Calculated properties

DFT (r2SCAN) predicts that trigonal In2Ti8C3N3 in P-3m1 has a density of states within about 0.4 eV of the Fermi level of 0.331 states/eV per atom.

SG4 predicts that a Ca-on-Mg substitution (Ca_Mg) (13-fold site) in orthorhombic CuPd2Mg5 in Pbam (1-in-20 replacement) has a density of states within about 0.4 eV of the Fermi level of 0.351 states/eV per atom.

DFT (PBEsol) gives monoclinic AlHf4Ge7 in C2 a density of states within about 0.4 eV of the Fermi level of 0.224 states/eV per atom.

DFT (PBEsol) gives a neutral Ni vacancy (V_Ni) (next to 2 Ir, 2 Ni and 6 Si) in monoclinic Ni5Ir3Si8 in Cm (simulation box of 32 atoms) a density of states within about 0.4 eV of the Fermi level of 0.259 states/eV per atom.

DFT (PBEsol) gives a neutral Sc vacancy (V_Sc) in tetragonal Hf4ScN4 in I4/m (simulation box of 36 atoms) a density of states within about 0.4 eV of the Fermi level of 0.308 states/eV per atom.

hybrid DFT (HSE06) gives Ca substituting for Ba in Ba2Ag3GaAl4 in C222 (1 in 6) a density of states within about 0.4 eV of the Fermi level of 0.442 states/eV per atom.

DFT (r2SCAN) gives a Cd-on-Mg substitution (Cd_Mg) in tetragonal AgAu9Mg2 in P4/mmm (1-in-4 replacement) a density of states within about 0.4 eV of the Fermi level of 0.273 states/eV per atom.

hybrid DFT (HSE06) predicts that monoclinic Ni3PdN in Cm (remark: doubtful: the average over energy may be far from the value at the Fermi level itself, and can even change the other way) has a density of states within about 0.4 eV of the Fermi level of 0.376 states/eV per atom.

hybrid DFT (HSE06) gives a Hf-on-Y substitution (Hf_Y) (12-fold site) in cubic Y4O in Pm-3m (1-in-32 replacement) a density of states within about 0.4 eV of the Fermi level of 1.042 states/eV per atom.

hybrid DFT (HSE06) gives W substituting for Nb (site 1 of 2) in NbMo3N4 in P3m1 (25% W) a density of states within about 0.4 eV of the Fermi level of 0.278 states/eV per atom.

BEEF-vdW predicts that trigonal Co5IrRu4 in P3m1 has a density of states within about 0.4 eV of the Fermi level of 1.086 states/eV per atom, a spin polarisation near the Fermi level of -30.56 % and a largest spin moment on one atom of 1.731 μB.

DFT (PBEsol) gives a neutral Co vacancy (V_Co) in tetragonal Pt6CoMn in P4/mmm (simulation box of 32 atoms) (remark: not the ground state) a density of states within about 0.4 eV of the Fermi level of 1.092 states/eV per atom, a spin polarisation near the Fermi level of -13.35 % and a largest spin moment on one atom of 3.770 μB.

WC gives a neutral La vacancy (V_La) in rhombohedral Zn2Au4LaMg in R-3m (simulation box of 32 atoms) a density of states within about 0.4 eV of the Fermi level of 0.405 states/eV per atom.

hybrid DFT (HSE06) gives Pb substituting for Ti in TiB in Pnma (12.5% Pb) a density of states within about 0.4 eV of the Fermi level of 0.327 states/eV per atom.

DFT (r2SCAN) gives Ir substituting for Rh in Hf3Rh2Co in P4/mmm (12.5% Ir) a density of states within about 0.4 eV of the Fermi level of 0.688 states/eV per atom, a spin polarisation near the Fermi level of 6.57 % and a largest spin moment on one atom of 1.513 μB.

DFT (r2SCAN) predicts that orthorhombic InZn2YMg in F222 has a density of states within about 0.4 eV of the Fermi level of 0.426 states/eV per atom.

r2SCAN+SOC predicts that a neutral Pt vacancy (V_Pt) (site 2 of 2) in monoclinic Al4Cu3Pt2 in P2/m (simulation box of 36 atoms) has a density of states within about 0.4 eV of the Fermi level of 0.338 states/eV per atom.

hybrid DFT (HSE06) gives a Pb-on-Ag substitution (Pb_Ag) in tetragonal AgCo2S4 in I4_1/amd (1-in-4 replacement) a density of states within about 0.4 eV of the Fermi level of 0.152 states/eV per atom.

DFT (r2SCAN) gives neutral interstitial O (O_i) in monoclinic Ti5O in C2/c (simulation box of 36 atoms) a density of states within about 0.4 eV of the Fermi level of 0.725 states/eV per atom.

r2SCAN+SOC gives a neutral Al vacancy (V_Al) in tetragonal AlAu2Y3 in P4/mmm (simulation box of 24 atoms) a density of states within about 0.4 eV of the Fermi level of 0.627 states/eV per atom.

HSE03 gives a neutral Ni-on-Al antisite (Ni_Al) in trigonal AlNiRu2Ti2 in P3m1 (simulation box of 36 atoms) a density of states within about 0.4 eV of the Fermi level of 0.523 states/eV per atom.

DFT (r2SCAN) predicts that tetragonal Al4Mg8Ba in I4/mmm has a density of states within about 0.4 eV of the Fermi level of 0.365 states/eV per atom.

DFT (PBEsol) gives a neutral Rh vacancy (V_Rh) (13-fold site) in tetragonal Rh3Sc2Y in P4/mmm (simulation box of 24 atoms) a density of states within about 0.4 eV of the Fermi level of 0.522 states/eV per atom.

rSCAN gives orthorhombic CoRu5W2 in Amm2 a density of states within about 0.4 eV of the Fermi level of 0.882 states/eV per atom.